## clean Si(001)-2×1, with its top layer of Ge, reaction AsH3(g) → AsH2* + H* (dissociative adsorption) at the two atoms of one dimer (bare Ge and bare Ge), 2.36 nm² cell
rev-vdW-DF2//r2SCAN+rVV10 results
remark: r2SCAN+rVV10 missed its lab check on barriers
activation barrier relative to the adsorbed state: 0.74 eV
energy of the transition state above the separated reactants: 0.06 eV
E_a,rev: 1.55 eV